First-principles data

* free-standing (101) slab of polar orthorhombic (Pca21) ZrO2 with 8 cation layers, polarization along the c axis, (1×2) surface cell, 1 O²⁻ added to the positive side and 1 removed from the negative side per 74 Å²: PBEsol on r²SCAN+rVV10 geometries (remark: not checked against measurements) E_vac(P+ face) − E_vac(P− face) 0.20 eV